simple cubic Si
functional: PBEsol
density of states within about 0.2 eV of the Fermi level: 0.425 states/eV per atom
mean Fermi velocity: 13.38 10⁵ m/s